rev-vdW-DF2 gives GeSn3S6Te2 (P3m1) (+1.12% shear strain between [11-20] and [1-100]) (remark: doubtful: the average over energy may be far from the value at the Fermi level itself, and can even change the other way) a density of states within about 0.4 eV of the Fermi level of 0.352 states/eV per atom. rev-vdW-DF2 gives TaWMo2Se8 (P-6m2) (+3% biaxial strain in the (0001) plane) a density of states within about 0.4 eV of the Fermi level of 0.216 states/eV per atom, an energy relative to the unstrained cell of 23.31 meV/atom and a mean in-plane stress, positive in tension of 5.755 GPa. HSE06 hybrid DFT gives Pd7Ge3Si (P-6m2) a density of states within about 0.4 eV of the Fermi level of 0.284 states/eV per atom. GGA-PBEsol predicts that ordered Hf0.25Zr0.75P (P-3m1) (P-3m1 order with 20% unlike pairs) has a density of states within about 0.4 eV of the Fermi level of 0.291 states/eV per atom and an energy relative to the P3m1 order of 0.028 meV/atom. GGA-PBEsol gives Zr3Ti2Si3 (Cmcm) (+1% biaxial strain in the (100) plane, other dimensions held) a density of states within about 0.4 eV of the Fermi level of 0.893 states/eV per atom, an energy relative to the unstrained cell of 3.190 meV/atom and a mean in-plane stress, positive in tension of 2.966 GPa. r2SCAN meta-GGA predicts that Nb3SnO6 (P6322) (remark: doubtful: the average over energy may be far from the value at the Fermi level itself, and can even change the other way) has a density of states within about 0.4 eV of the Fermi level of 0.438 states/eV per atom. AM05 gives Ag4Al3GaTe8 (Cm) (-3% uniaxial strain along [001]) a density of states within about 0.4 eV of the Fermi level of 0.098 states/eV per atom. r²SCAN+D3(BJ)-ATM gives Hf4VSSe9 (P3m1) (on the lattice of Hf4ZrSSe9) a density of states within about 0.4 eV of the Fermi level of 0.203 states/eV per atom, a spin polarisation near the Fermi level of 70.43 % and a largest spin moment on one atom of 1.542 μB. BEEF-vdW predicts that ordered LaP0.5As0.5 (R-3m) has a density of states within about 0.4 eV of the Fermi level of 0.185 states/eV per atom. r²SCAN-L gives TiVS2 (P-31m) a density of states within about 0.4 eV of the Fermi level of 0.787 states/eV per atom. r2SCAN meta-GGA predicts that MnCoPd2Ni8 (P-1) (+0.8% biaxial strain in the (001) plane) has a density of states within about 0.4 eV of the Fermi level of 0.866 states/eV per atom, a spin polarisation near the Fermi level of -65.27 %, a largest spin moment on one atom of 3.807 μB, an energy relative to the unstrained cell of 1.576 meV/atom and a mean in-plane stress, positive in tension of 2.744 GPa. DFT-LDA gives NiPtCu12 (P-1) a density of states within about 0.4 eV of the Fermi level of 0.427 states/eV per atom.